{"compound": "monoclinic HfO2", "space_group": "P21/c", "system": "C on O's site next to W on Hf's site, charge -1, spin 1/2, on the O site with 4 Hf at a mean 2.20 Å, about C1 symmetry, nucleus: W with 1 C at 1.85 Å and 6 O at 2.00 to 2.71 Å, part of the defect and with the most spin", "method": "HSE06", "remark": "transition-metal guests' couplings missed their lab check; the orbital term is left out, and may be large; the isotropic part lacks core polarization; in a test radical the isotropic part was over 25% off the all-electron value", "axial ¹⁸³W hyperfine coupling b (A∥ = a + 2b) [MHz]": -34.0}
{"compound": "hafnium zirconate", "space_group": "Pc", "system": "complex formed by substitutional W on the Hf site and substitutional Sr on the Hf site, polar orthorhombic phase, Hf and Zr in alternate (001) planes, charge +1, spin 1/2, about C1 symmetry, nucleus: W with 7 O at 1.77 to 2.30 Å, part of the defect, 3.77 Å from the atom with the most spin", "method": "r2SCAN on HSE06 geometries", "remark": "transition-metal guests' couplings missed their lab check; this charge is never the stable one; the isotropic part lacks core polarization; in a test radical the isotropic part was over 25% off the all-electron value", "axial ¹⁸³W hyperfine coupling b (A∥ = a + 2b) [MHz]": 0.03}